[LAK on r²SCAN geometries] a-InGaZnO4 cooled at a rate of 3 × 10¹² K/s, O atom (bonded to 2 Ga and 1 Zn at 1.84 to 2.04 Å), pristine structure from quench run 4 (remark: such values missed their lab check; a learned potential made the glass): quadrupole coupling C_Q of ¹⁷O = 4.82 MHz